DFT results

LDA predicts that the (110) surface plane of B2 nickel monoaluminide (t_film = 8.2 Å) (remark: doubtful: it includes the strain energy of another functional's geometry) has a surface energy of 2.0 J m⁻².
GGA-PBE gives the (11-20) surface plane of CoNiGe2Si2 (R-3m, no. 166) (t_film = 3.9 Å) (remark: doubtful: it includes the strain energy of another functional's geometry) a surface energy of 1.1 J m⁻².
As measured, GaAs (F-43m) has a surface energy of 0.73 J/m² (single crystal, (110) face, indentation bend fracture). rSCAN gives the (10-10) surface plane of 2H-gallium(III) arsenide (t_film = 10.4 Å) (remark: doubtful: it includes the strain energy of another functional's geometry) a surface energy of 0.6 J m⁻².
EAM (force field) gives the (100) surface of TaMo2 (Fmmm) (4.8 Å film) a surface energy of 2.5 J m⁻².
As measured, Fe (δ, Im-3m) has a mean surface energy of 2.08 J/m² (polycrystal). GGA-PBEsol predicts that the (0001) surface plane of hcp elemental iron (P6_3/mmc, no. 194) (t_film = 3.8 Å) (remark: doubtful: it includes the strain energy of another functional's geometry) has a surface energy of 3.2 J m⁻².
In experiments on Cu (Fm-3m), the mean surface energy is 1.65 J/m² (solid-vapor). GGA-PBEsol gives the (111) surface plane of fcc copper (t_film = 8.3 Å) a surface energy of 1.6 J m⁻².
SevenNet-l3i5 (machine-learned potential) predicts that the (11-20) surface of GaAlAsSb (P3m1) (8.4 Å film) has a surface energy of 0.4 J m⁻².
r²SCAN predicts that the (001) surface of AgCuSn (I4/mmm) (19.2 Å film) has a surface energy of 0.5 J m⁻².
MACE-MPA-0 (machine-learned potential) predicts that the (11-20) surface plane of WC-type niobium mononitride (t_film = 10.2 Å) has a surface energy of 2.4 J m⁻².
LDA predicts that the (010) surface plane of orthorhombic zinc germanium dinitride (Pna2_1, no. 33) (t_film = 9.6 Å) (remark: doubtful: it includes the strain energy of another functional's geometry) has a surface energy of 2.1 J m⁻².
GGA-PBEsol predicts that the (100) surface plane of Ag2PdSn (Pmn2_1, no. 31) (t_film = 9.4 Å) has a surface energy of 0.9 J m⁻².
GGA-PBE gives the (11-20) surface of InGaS3 (R3c) (6.4 Å film) a surface energy of 0.3 J m⁻².
r²SCAN predicts that the (11-20) surface plane of ordered In0.6Ga0.4P0.4As0.6 (R3m, no. 160) (t_film = 6.2 Å) has a surface energy of 0.7 J m⁻².
PET-OMAD-S (machine-learned potential) gives the (010) surface plane of β-digallium triselenide (Cc, no. 9) (t_film = 11.7 Å) a surface energy of 0.4 J m⁻².
GGA-PBE gives the (0001) surface plane of MnCu2 (P-3m1, no. 164) (t_film = 6.2 Å) (remark: doubtful) a surface energy of 1.6 J m⁻².
r²SCAN predicts that the (010) surface plane of brannerite-type thorium titanate (t_film = 7.6 Å) has a surface energy of 1.0 J m⁻².
SevenNet-l3i5 (machine-learned potential) predicts that the (11-20) surface plane of CoNiAs2 (P-3m1, no. 164) (t_film = 7.2 Å) has a surface energy of 1.0 J m⁻².
PET-OMat-S (machine-learned potential) gives the (001) surface of rock-salt ScSb (Fm-3m) (11.5 Å film) a surface energy of 0.5 J m⁻².
GGA-PBE gives the (010) surface plane of TiMo2 (Fmmm, no. 69) (t_film = 6.9 Å) a surface energy of 2.5 J m⁻².
When BaF2 (fluorite, Fm-3m) is measured, the surface energy is 0.28 J/m² (controlled cleavage). revPBE gives the (001) surface plane of PbCl2-type barium difluoride (t_film = 16.0 Å) (remark: doubtful: it includes the strain energy of another functional's geometry) a surface energy of 0.3 J m⁻².
LDA predicts that the (001) surface plane of CrB-type vanadium monoboride (t_film = 7.4 Å) (remark: doubtful: it includes the strain energy of another functional's geometry) has a surface energy of 4.4 J m⁻².
Experiment gives the (110) surface of InAs (F-43m) a surface energy of 0.43 J/m² (single crystal, (110) face, indentation). r²SCAN gives the (110) surface of zinc-blende InAs (F-43m) (8.8 Å film) (remark: doubtful: it includes the strain energy of another functional's geometry) a surface energy of 0.6 J m⁻².
Experiment gives Al2O3 (phase not stated) a mean surface energy of 0.905 J/m² (face). SevenNet-0+D3(BJ) (machine-learned potential) gives the (110) surface plane of theta-aluminium oxide (C2/m, no. 12) (t_film = 8.6 Å) a surface energy of 2.2 J m⁻².
Experimentally, Ag (Fm-3m) has a mean surface energy of 1.12 J/m² (at the melting point). WC gives the (10-10) surface plane of hcp elemental silver (P6_3/mmc, no. 194) (t_film = 4.9 Å) (remark: doubtful: it includes the strain energy of another functional's geometry) a surface energy of 1.0 J m⁻².
LDA gives the (100) surface plane of ordered Hf0.5Ti0.5O2 (C2/m, no. 12) (t_film = 15.1 Å) (remark: doubtful: it includes the strain energy of another functional's geometry) a surface energy of 1.3 J m⁻².
GGA-PBE gives the (100) surface plane of YTeF (P4/nmm, no. 129) (t_film = 6.1 Å) a surface energy of 0.6 J m⁻².
LDA gives the (100) surface plane of HfZr5Au2Ag (Fmm2, no. 42) (t_film = 4.6 Å) (remark: doubtful: it includes the strain energy of another functional's geometry) a surface energy of 2.1 J m⁻².
GGA-PBEsol predicts that the (100) surface plane of SrAuSi3 (I4mm, no. 107) (t_film = 6.6 Å) has a surface energy of 0.9 J m⁻².
LDA gives the (010) surface plane of Si4CGe3 (Cm, no. 8) (t_film = 7.3 Å) a surface energy of 1.1 J m⁻².
GGA-PBEsol gives the (001) surface plane of BiS2 (bismuth disulfide) (C2/m, no. 12) (t_film = 4.4 Å) a surface energy of 0.2 J m⁻².
GGA-PBEsol predicts that the (010) surface plane of InGa2P3 (Imm2, no. 44) (t_film = 11.8 Å) has a surface energy of 0.8 J m⁻².
r²SCAN predicts that the (100) surface plane of ordered AlP0.4As0.6 (I-4m2, no. 119) (t_film = 5.9 Å) has a surface energy of 1.0 J m⁻².